r²SCAN gives IrY₂Sb (No. 38) a unscreened plasma energy of free electrons of 2.34 eV, a least unscreened plasma energy over polarisations of 0.96 eV, a lowest plasmon of 14.27 eV, a sunlight absorbed by an opaque piece of 49 %, a daylight through a 10 nm film of 21 % and a width of hyperbolic range of 0.00 eV.
r²SCAN gives Sc2ZrGaN (P4/mmm) a unscreened plasma energy of free electrons of 3.77 eV, a least unscreened plasma energy over polarisations of 3.57 eV, a lowest plasmon of 8.51 eV, a sunlight absorbed by an opaque piece of 51 %, a daylight through a 10 nm film of 17 % and a width of hyperbolic range of 0.00 eV.
r²SCAN gives Ga₂Rh₆B (No. 225) a unscreened plasma energy of free electrons of 4.85 eV, a lowest plasmon of 19.79 eV, a plasmonic quality −ε1/ε2 at 633 nm of 0.02, a sunlight absorbed by an opaque piece of 36 %, a daylight through a 10 nm film of 15 % and a mean interband ε2 from 800 to 2500 nm of 41.
r²SCAN gives Ga₅Ni₂Ti (No. 139) a unscreened plasma energy of free electrons of 3.65 eV, a least unscreened plasma energy over polarisations of 2.54 eV, a lowest plasmon of 15.42 eV, a sunlight absorbed by an opaque piece of 43 %, a daylight through a 10 nm film of 15 % and a width of hyperbolic range of 0.00 eV.
r²SCAN gives TiHf₂C₃ (No. 62) a unscreened plasma energy of free electrons of 3.37 eV, a least unscreened plasma energy over polarisations of 3.29 eV, a lowest plasmon of 16.57 eV, a sunlight absorbed by an opaque piece of 51 %, a daylight through a 10 nm film of 30 % and a width of hyperbolic range of 0.00 eV.
r²SCAN predicts that LaScS2 (R3m) has a unscreened plasma energy of free electrons of 2.44 eV, a least unscreened plasma energy over polarisations of 1.82 eV, a lowest plasmon of 10.87 eV, a plasmonic quality −ε1/ε2 at 633 nm of 0.84, a sunlight absorbed by an opaque piece of 47 % and a daylight through a 10 nm film of 71 %.
r2SCAN+rVV10 predicts that SnAuSe (No. 62) has a unscreened plasma energy of free electrons of 3.54 eV, a least unscreened plasma energy over polarisations of 2.37 eV, a lowest plasmon of 14.66 eV, a sunlight absorbed by an opaque piece of 46 %, a daylight through a 10 nm film of 24 % and a width of hyperbolic range of 0.00 eV.
r²SCAN predicts that Al₃CuPd₄ (No. 123) has a unscreened plasma energy of free electrons of 6.98 eV, a least unscreened plasma energy over polarisations of 6.56 eV, a lowest plasmon of 17.25 eV, a plasmonic quality −ε1/ε2 at 633 nm of 1.2, a sunlight absorbed by an opaque piece of 30 % and a daylight through a 10 nm film of 45 %.
r²SCAN gives IrSrP (No. 198) a unscreened plasma energy of free electrons of 2.58 eV, a lowest plasmon of 14.68 eV, a sunlight absorbed by an opaque piece of 51 %, a daylight through a 10 nm film of 24 % and a mean interband ε2 from 800 to 2500 nm of 22.
r²SCAN gives Ag₄F₃ (No. 38) a unscreened plasma energy of free electrons of 2.83 eV, a least unscreened plasma energy over polarisations of 0.39 eV, a lowest plasmon of 2.02 eV, a width of clear window above plasmon of 0.00 eV, a sunlight absorbed by an opaque piece of 66 % and a daylight through a 10 nm film of 73 %.
r²SCAN gives Heusler SnPd₂Lu a unscreened plasma energy of free electrons of 4.89 eV, a lowest plasmon of 13.11 eV, a plasmonic quality −ε1/ε2 at 633 nm of 0.46, a sunlight absorbed by an opaque piece of 43 %, a daylight through a 10 nm film of 34 % and a mean interband ε2 from 800 to 2500 nm of 23.
r2SCAN+rVV10 predicts that Bi₂PdBa₂ (No. 12) has a unscreened plasma energy of free electrons of 1.95 eV, a least unscreened plasma energy over polarisations of 1.55 eV, a lowest plasmon of 10.68 eV, a sunlight absorbed by an opaque piece of 60 %, a daylight through a 10 nm film of 33 % and a width of hyperbolic range of 0.00 eV.
r²SCAN gives La2ZrPt4Ge3 (P-4m2) a unscreened plasma energy of free electrons of 2.99 eV, a least unscreened plasma energy over polarisations of 2.34 eV, a lowest plasmon of 14.28 eV, a sunlight absorbed by an opaque piece of 49 %, a daylight through a 10 nm film of 33 % and a width of hyperbolic range of 0.00 eV.
r²SCAN predicts that Au₂PdSb₄ (No. 12) has a unscreened plasma energy of free electrons of 5.24 eV, a least unscreened plasma energy over polarisations of 4.19 eV, a lowest plasmon of 15.35 eV, a plasmonic quality −ε1/ε2 at 633 nm of 0.64, a sunlight absorbed by an opaque piece of 28 % and a daylight through a 10 nm film of 17 %.
r²SCAN predicts that MgNiZn (Imma) has a unscreened plasma energy of free electrons of 5.37 eV, a least unscreened plasma energy over polarisations of 3.85 eV, a lowest plasmon of 12.58 eV, a plasmonic quality −ε1/ε2 at 633 nm of 0.13, a sunlight absorbed by an opaque piece of 36 % and a daylight through a 10 nm film of 29 %.
r2SCAN+rVV10 predicts that GaAg₅Te₆ (No. 12) has a unscreened plasma energy of free electrons of 3.71 eV, a least unscreened plasma energy over polarisations of 3.41 eV, a lowest plasmon of 15.00 eV, a plasmonic quality −ε1/ε2 at 633 nm of 0.38, a sunlight absorbed by an opaque piece of 39 % and a daylight through a 10 nm film of 48 %.